compound	system	theory	remark	result
amorphous InGaZnO4 of low density (5.24 g/cm³)	24 Zn atoms, defect-free, quenched sample 4	DFT (r2SCAN)	such values missed their lab check; a learned potential made the glass	absolute zinc-67 quadrupolar coupling C_Q averaged over all zinc atoms 24.7 MHz; magnitude of the ⁶⁷Zn quadrupole coupling constant C_Q averaged over the 21 atoms with 4 O nearest neighbors 21.9 MHz
bare Ru(0001) versus amorphous HfO2 with 6.7 OH per nm²	initial uptake of tetrakis(dimethylamido)hafnium after the inhibitor hexamethyldisilazane (100 Pa; a full layer wherever it stays), precursor at 10 Pa	transition-state theory on rev-vdW-DF2//r2SCAN+rVV10 (no better than guessing on published processes)	this method missed its lab check on sticking probabilities; first steps on ideal surfaces, not a film's selectivity; one patch of a glass that a learned potential made; this approach missed its lab check on selectivity	log10 of the ratio of the uptake rate on Ru(0001) to that on HfO2 at 150 °C -9.3; log10 of the ratio of the uptake rate on Ru(0001) to that on HfO2 at 250 °C -9.6; log10 of the ratio of the uptake rate on Ru(0001) to that on HfO2 at 350 °C -9.5